First-principles data

HfSiO<sub>4</sub> (Cmmm), biaxially strained by +1.2% in the (010) plane | DFT-PBEsol | mean electron effective mass: 0.50 electron masses
Sr<sub>2</sub>Cu<sub>2</sub>MgO<sub>2</sub>Se<sub>2</sub> (I4/mmm), under 8 GPa | DFT-PBEsol | mean electron effective mass: 0.21 electron masses
SnBrI (Pnma) | LAK | mean electron effective mass: 0.47 electron masses
Cs4Sn2Cl4IBr3 (Amm2) | rSCAN | mean electron effective mass: 0.28 electron masses
ScHI2 (R3m) | DFT-PBEsol | mean electron effective mass: 1.03 electron masses
barium scandium hafnium oxide (BaSc<sub>2</sub>HfO<sub>6</sub>) (P4/mmm) | DFT-PBEsol | mean electron effective mass: 0.58 electron masses
Y2ZnSnN4 (Pm) | mBEEF | mean electron effective mass: 0.13 electron masses
ZnTlN<sub>3</sub>O<sub>6</sub> (R3), lattice fixed to that of CdTlN<sub>3</sub>O<sub>6</sub> | vdW-DF-cx (remark: doubtful) | mean electron effective mass: 4.31 electron masses